Calculated properties

PBEsol+SOC run on SnSi3Ge4 (space group P3m1) finished: average DOS within approximately ±0.2 eV of the Fermi level = 0.045 states/eV per atom